We ran LAK on r2SCAN geometries on an O atom (bonded to 3 In and 1 Zn; 3.29 Å from the defect) at interstitial H (charge +1; as a hydroxyl; nearest metals Zn at 2.5 Å, In at 2.5 Å, In at 2.8 Å, In at 2.9 Å and Ga at 2.9 Å) in In-Ga-Zn oxide (amorphous, 3:1:2 metal atomic ratio) (remark: such values missed their lab check; a learned potential made the glass) and found that its quadrupole coupling C_Q of ¹⁷O is -3.24 MHz. When the reaction O-Cr(C5H5)* + H2O → O-Cr(OH)* + CpH (co-reactant's ligand exchange; following O-H* + CrCp2 → O-Cr(C5H5)* + CpH; the grafted Cr is bonded to one O and one OH of the surface) on α-cristobalite SiO2(101) with 4.9 single silanols per nm² (1.63 nm² cell) is calculated with transition-state theory on ωB97M-V//r2SCAN+rVV10 (remark: r2SCAN+rVV10 missed its lab check on barriers; a lower path may exist; the products lie above the transition state), the log10 of the rate of crossing the barrier in s⁻¹ (from the gas at 1 Torr, per free site, 100 °C) is -4.3, the log10 of the rate of crossing the barrier in s⁻¹ (from the gas at 1 Torr, per free site, 200 °C) is -3.3, the log10 of the rate of crossing the barrier in s⁻¹ (from the gas at 1 Torr, per free site, 300 °C) is -2.5, the log10 of the rate of crossing the barrier in s⁻¹ (from the gas at 1 Torr, per free site, 400 °C) is -2.0, the log10 of the rate constant of crossing the barrier in s⁻¹ (from the adsorbed state, 100 °C) is -3.0 and the log10 of the rate constant of crossing the barrier in s⁻¹ (from the adsorbed state, 200 °C) is 0.1. When an ordered monolayer of the phosphonic acid C8H19O3P (R-PO(OH)2 → RPO3H* + H*, R = octyl, H* on a surface anion) on bare α-Al2O3(1-102) (4.11 molecules per nm², 1 per cell) is calculated with BEEF-vdW on rev-vdW-DF2 geometries (remark: not checked against measurements), the reaction energy per molecule (from the uncoated surface and the gas, negative if favourable) is -3.89 eV. We ran DFT-HSE06 on a silicon–fluorine defect pair (Si(Ge)–F(O)) in hexagonal GeO2 (charge 0, spin 1/2, about C1 symmetry, nucleus: O with 2 Ge at 1.73 to 1.78 Å, 1.78 Å from the atom with the most spin) (remark: this charge is never the stable one) and found that its principal ¹⁷O hyperfine value (smallest in size) is -75.0 MHz, its principal ¹⁷O hyperfine value (middle in size) is -75.9 MHz, its principal ¹⁷O hyperfine value (largest in size) is -120 MHz and its core-polarization part of the isotropic ¹⁷O hyperfine coupling is 10.5 MHz. When a silicon–antimony defect pair (Si(i)–Sb(Si)) in c-Si (net spin 1 μB at charge +2 and 0 μB at charge +1) is calculated with HSE06 + one-dimensional multiphonon theory (remark: it has rearranged away from the named sites; the pair isn't bound at some charges; from an extrapolated curve; other routes probably dominate; such values missed their lab check badly, and real capture can be far faster), the direct multiphonon capture cross-section at 300 K (hole capture at charge +1) is 2e-18 cm², the direct multiphonon capture cross-section at 150 K (hole capture at charge +1) is 8.5e-19 cm², the direct multiphonon capture cross-section at 450 K (hole capture at charge +1) is 2.5e-18 cm², the direct multiphonon capture coefficient at 300 K (hole capture at charge +1) is 3e-11 cm³/s and the activation energy of the capture cross-section near 300 K (hole capture at charge +1) is 0.02 eV. We ran DFT-r2SCAN on an O atom (bonded to 1 In, 1 Ga and 1 Zn at 1.83 to 2.09 Å) in In-Ga-Zn oxide (amorphous, 2:3:1 metal atomic ratio) (defect-free, quenched sample 3) (remark: such values missed their lab check; a learned potential made the glass) and found that its quadrupole coupling C_Q of ¹⁷O is 4.29 MHz and its field-gradient asymmetry η is 0.28. We ran DFT-HSE06 on O on P's site next to a vacancy of Ga in zinc-blende GaP (F-43m) (charge -1, spin 1/2, about C1 symmetry) and found that its net spin on all the Ga atoms is 0.10 electrons, its net spin on all the O atoms is 0.00 electrons and its net spin on all the P atoms is 0.90 electrons. We ran DFT-r2SCAN on a vacancy of Zn next to interstitial H in ZnTe (F-43m) (charge -1, C3v symmetry, atom: the defect's H, with 1 Te as neighbours) and found that its single-atom (Einstein) wavenumber (stiffest axis, with all other atoms held) is 2005 cm-1, its single-atom (Einstein) wavenumber (middle axis, with all other atoms held) is 380 cm-1 and its single-atom (Einstein) wavenumber (softest axis, with all other atoms held) is 379 cm-1. When a Ga dangling bond (backed by two As and one O) with Si in place of the Ga (charge +1; spin moment 1 μB; 0.5 Å into the In0.5Ga0.5As from the interface; nearest its centre are Si at 0.0 Å, O at 1.6 Å and As at 2.4 Å) in a stack of Al2O3 on cation-terminated In0.5Ga0.5As(001) is calculated with PBEsol on HSE06 geometries (remark: atoms' shifts narrowly missed their lab check; one small model of the interface; the alloy is an ordered stand-in; the defect has rebonded away from its first site), the initial-state O 1s binding-energy shift caused by the defect (mean over 2 atoms 3.8 Å from the defect's centre) is 0.21 eV, the initial-state O 1s binding-energy shift caused by the defect (one atom 3.9 Å from the defect's centre) is 0.22 eV, the initial-state Ga 2p binding-energy shift caused by the defect (one atom 4.0 Å from the defect's centre) is 0.27 eV, the initial-state In 3d binding-energy shift caused by the defect (one atom 4.1 Å from the defect's centre) is 0.24 eV, the initial-state In 3d binding-energy shift caused by the defect (one atom 4.2 Å from the defect's centre) is 0.26 eV and the initial-state Al 2p binding-energy shift caused by the defect (one atom 4.2 Å from the defect's centre) is 0.17 eV. When the gas-phase dissociative electron attachment e⁻ + FeCpMe(CO)2 → FeCp(CO)2⁻ + CH3 is calculated with ωB97M-V//ωB97X-D3(BJ) (remark: not checked against measurements; the double hybrid and the other functionals disagree), the thermochemical threshold energy at 0 K is 0.79 eV. We ran DFT-r2SCAN on an In atom (bonded to 5 O; 3.23 Å from the defect) at interstitial H (charge -1; as a hydroxyl; nearest metals In at 2.6 Å, In at 2.6 Å, In at 2.9 Å, In at 3.2 Å and In at 3.5 Å) in indium gallium oxide (amorphous, 3 In per 1 Ga) (remark: such values missed their lab check, which had only other elements; a learned potential made the glass; metals trap two of the electrons, and in HSE06 such forms are almost never as stable as charge +1) and found that its quadrupole coupling C_Q of ¹¹⁵In is 335 MHz and its field-gradient asymmetry η is 0.19. We ran PBEsol at r2SCAN's lattice on C on O's site next to interstitial H in HfO2 (Pca21) (charge +3, at a 3-fold site of O, C1 symmetry, local vibrational mode: the highest of 5, mainly a stretch of C-H) and found that its harmonic wavenumber is 2875 cm-1. We ran PW6B95-D3(BJ)//ωB97X-D3(BJ) on the gas-phase ligand exchange MoO2(acac)2 + BH3 → MoH(O)2(acac) + BH2OC(CH3)(CHC(CH3)(O)) (acac: acetylacetonate) (remark: not checked against measurements) and found that its transition-state enthalpy at 298 K (relative to the separated reactants, singlet path, step 2 of 2) is -13.3 kJ/mol. We ran PBEsol ΔSCF on HSE06 geometries on an O atom (bonded to 2 Si at 1.64 Å with an angle of 142°; 2.1 Å from the defect's centre; at the Si/SiO2 interface at the channel's lower face) at a Si dangling bond (backed by two Si and one O) with added Cl (charge 0; 0.4 Å into the amorphous SiO2 from the Si/SiO2 interface at the channel's lower face) in a stack of La-doped HfO2/SiO2 dielectric stack on the (001) surface of silicon (remark: atoms' shifts narrowly missed their lab check; one small model of the interface) and found that its core-level O 1s binding-energy shift (relative to the mean line inside the amorphous SiO2 on the channel's upper face without the defect) is -1.13 eV, its initial-state part of the O 1s shift (relative to the mean line inside the amorphous SiO2 on the channel's upper face without the defect) is -0.07 eV and its final-state (screening) part of the O 1s shift (relative to the mean line inside the amorphous SiO2 on the channel's upper face without the defect) is -1.06 eV. We ran optB88-vdW//rev-vdW-DF2 on the reaction Si2H6* → SiH3SiH2* + H* on Si-terminated PtSi(011) (axes b < a < c) precovered with 17.7 Pt per nm² (1.58 nm² cell) (remark: the same calculation in rev-vdW-DF2 missed its lab check on clean surfaces' barriers; no saddle, as the path falls straight to the products; a reactant or product has no intact minimum) and found that its energy of the proposed path's top relative to the gas-phase reactant is -0.25 eV. We ran DFT-HSE06 on a carbon–arsenic defect pair (C(i)–As(C)) in diamond (C) (in its lowest form at each charge) and found that its transition level above valence band (0/-1) is 4.25 eV, its pressure coefficient of the transition level's height above the valence band (0/-1) is 2 meV/GPa and its pressure coefficient of the transition level's depth below the conduction band (0/-1) is 4 meV/GPa. When a Cl atom (in Cl3Nb; bonded to Nb, and to Si of the surface; Cl-Nb 2.54 Å, Cl-surface Si 2.28 Å) of reacted NbCl5 (split into Cl3Nb (on Ni and Si), Cl (on Si) and Cl (on Ni and Si)) on clean NiSi(010) surface (indexed in Pnma with b as the shortest axis) (coverage 0.89 per nm²) is calculated with RPBE ΔSCF on r2SCAN+rVV10 geometries (remark: not checked against measurements; the thin slab distorts; the surface is metastable, as it has a lower form; other products may be lower), the core-level Cl 2p3/2 binding-energy shift (relative to Cl bonded to Nb in gaseous NbCl5, a mean over 5 such atoms, after adding the adsorbate-free surface's work function) is -2.30 eV. When antipolar orthorhombic (Pbca) Hf0.5Zr0.5O2 with Ba on 3.12% of the cation sites and compensating vacancies on 1.56% of the O sites (clamped to the polar phase's (111) plane at -2% biaxial strain, in its own lowest orientation, one quasi-random Zr16Hf15BaO63 cell) is calculated with r2SCAN+rVV10, the mean Bader charge of Ba is 1.53 e, the mean Bader charge of Hf is 2.72 e, the mean Bader charge of Zr is 2.68 e and the mean Bader charge of O is -1.35 e. We ran DD-RSH-CAM on Nb on Ge's site in Ge4SeS3 (P-1) (an ordered alloy, on the 2i site with 3 S neighbours at a mean 2.44 Å) (remark: less sure for a partly filled d or f shell; a charge may not be stable) and found that its transition level above valence band (+2/+1) is 0.03 eV and its transition level below conduction band (+2/+1) is 1.54 eV. We ran r2SCAN+rVV10 on the reaction GeCl4(g) + H* → GeCl3* + HCl(g) (exchange with a surface group; the two bonds swap partners) at a surface Ge atom next to Ge on hydrogen-terminated Si(001)-2×1 surface (2.36 nm² cell) and found that its zero-point correction to the adsorption energy before reaction is 0.02 eV and its zero-point correction to the reaction energy (from the separated reactants to the separated products) is -0.04 eV. When an O atom (bonded to 2 Ga and 1 Zn; 2.86 Å from the defect) at an O vacancy (charge +2; the missing O was bonded to 2 In and 1 Ga; nearest metals Ga at 2.1 Å, In at 2.3 Å, In at 3.2 Å, In at 3.2 Å and Zn at 4.0 Å) in amorphous InGaZnO4 of low density (4.75 g/cm³) is calculated with DFT-r2SCAN (remark: not checked against measurements; a learned potential made the glass; includes a lasting rearrangement of the glass; without the cell's charged background, about 0.2 eV higher per unit of positive charge; with the core hole its sign may differ), the initial-state O 1s binding-energy shift (relative to its element's mean in the defect-free film) is 0.16 eV and the initial-state O 1s binding-energy shift (relative to the same atom without the defect) is 0.13 eV. We ran DFT-HSE06 on S on N's site with added H near the interface of SiO2 on the polar faces of GaN (3.9 Å into the GaN from interface 1, the Ga face, (0001), of GaN against SiO2) (remark: one site in one model; this method missed its lab check) and found that its transition level above valence band of GaN (+2/0) is 2.63 eV. We ran ωB97M-V/C-PCM//B3LYP-D4 on the aqueous cleavage of the Zn-O bond of Zn(OH)(H2O)2-OZn(OH)(H2O)2 (a cluster model of an oxide of In, Ga, Zn or Sn, such as IGZO or ITO) by HF with H3O⁺ (3 further explicit waters, etchant at 1 mol/L, its parts already together, a path on which the metal first binds the new group) (remark: this method missed its lab check; the change with temperature is unreliable; the metal has fewer neighbors than in many solids, so may react far more easily than its film; the metal may hold too few waters; ωB97M-V's barriers on metals are below measured ones; forms with a further bridge, which can be much lower, were left out) and found that its log10 of the Eyring rate per bond in s⁻¹ (80 °C, 1 mol/L of preassociated etchant) is 7.7. When a single Mg adatom on β-Si3N4(10-10) with 4.5 NH2 and 4.5 NH per nm² (unreacted with the surface) is calculated with DFT-PBEsol (remark: the same calculation in r2SCAN+rVV10 missed its lab check), the binding energy against the free atom (positive if bound) is 0.26 eV.